{"formula": "aminated monoclinic HfO2(001), with 3.8 bridging NH2 and 3.8 bridging OH per nm², then modified (NH2 replaced by Br: 2.8 per nm²)", "case": "recoil ejection of Br from the surface, individual trajectory of bromine recoiling perpendicularly outward from 0.15 Å below the slab's highest atom, initial kinetic energy 5.984 eV, 2 Br–Hf bonds to the surface, 0 K, 1.06 nm² cell", "xc": "r2SCAN molecular dynamics", "force on Br at 14.8 fs (positive back toward the surface) [eV/Å]": 1.55, "force on Br at 28.3 fs (positive back toward the surface) [eV/Å]": 1.52, "force on Br at 43.3 fs (positive back toward the surface) [eV/Å]": 1.31, "force on Br at 61.3 fs (positive back toward the surface) [eV/Å]": 1.01, "force on Br at 79.3 fs (positive back toward the surface) [eV/Å]": 0.83, "force on Br at 98.8 fs (positive back toward the surface) [eV/Å]": 0.67}